DFT results

BHg2 [P-3m1]
functional: PBEsol
crystal density: 12.95 g/cm3
mean nearest-neighbour distance: 2.563 Å
unit cell dimension a: 3.046 Å
lattice constant c: 13.15 Å
average first-shell bond length around the Hg site: 3.098 Å

Hf3Mo2Pd [P4/mmm]
functional: BLYP
average DOS within approximately ±0.2 eV of the Fermi level: 0.954 states/eV per atom

Al2NY6 [Fm-3m]
functional: PBEsol
remark: doubtful: the average over energy may be far from the value at the Fermi level itself, and can even change the other way
average DOS within approximately ±0.2 eV of the Fermi level: 0.685 states/eV per atom

orthorhombic KNbO3
functional: r2SCAN+D3(BJ)-ATM
lowest zone-center optical phonon frequency (negative if imaginary): -48.79 1/cm
mean clamped-ion dielectric constant: 4.956
mean long-wavelength refractive index: 2.226
lab value: electronic permittivity 4.69, refractive index 2.2 (single crystal, at 633 nm)